Al<sub>2</sub>AuTm(112) surface (Cmcm, orthorhombic) | r2SCAN | work function: 4.12 eV
WThSi<sub>2</sub>(011) surface (Pnma, orthorhombic) | r2SCAN+rVV10 | work function: 3.24 eV
V2GeN (P63/mmc), (10-10) surface | r2SCAN | work function: 3.69 eV
Ni<sub>8</sub>ZrYB<sub>2</sub>(11-22) surface (P6/mmm, hexagonal), NM calculation | r2SCAN | work function: 4.25 eV
Tb2Ir2Sn (C2/c), (11-3) surface | r2SCAN | work function: 3.75 eV
Ni<sub>2</sub>HfSi<sub>3</sub>(114) surface (I4/mmm, tetragonal), NM calculation | r2SCAN | work function: 4.46 eV
Cu<sub>4</sub>TlS<sub>3</sub>(102) surface (P4/mmm, tetragonal) | r2SCAN | work function: 4.90 eV
GaZn<sub>2</sub>Ca<sub>3</sub>(010) surface (C2/c, monoclinic) | r2SCAN | work function: 2.60 eV
Nb<sub>4</sub>SiTe<sub>4</sub>(130) surface (Pbam, orthorhombic) | r2SCAN+rVV10 | work function: 5.00 eV
CaB12 (Fm-3m), (100) surface | r2SCAN | work function: 5.28 eV
Ta6ReAu (Pm-3), (201) surface | r2SCAN+rVV10 | work function: 4.47 eV
C40 niobium disilicide(11-21) surface (P6<sub>2</sub>22, hexagonal) | r2SCAN | work function: 4.32 eV; vs measured: NbSi2 (P6222): work function 4.34 eV